Simulation summary

## Co2ZnSi, (110) film, about 11 Å thick (on the ordered crystal's own axes)
PBEsol results
work function: 4.94 eV

## Al3Mo2V2(0001) [R-3m], 18.4 Å film
HSE06 results
work function: 4.34 eV

## TiHf2NbC4 [R3m], (11-20) surface, 8.0 Å film
r²SCAN results
work function: 3.65 eV

## AlRh2Mo(110) [P4/mmm], 6.0 Å film
HSE06 results
work function: 4.60 eV

## GaZn2Y(10-10) [P63/mmc], 7.4 Å film
r²SCAN results
work function: 3.00 eV

## AlTi3(100) [I4/mmm], 3.9 Å film
HSE06 results
work function: 3.50 eV

## Pd2Ca2Sr(100) [P4/mbm], 15.8 Å film
HSE06 results
work function: 2.90 eV

## NiIr4Y5(110) [P4/mmm], 4.7 Å film
PBEsol results
work function: 3.26 eV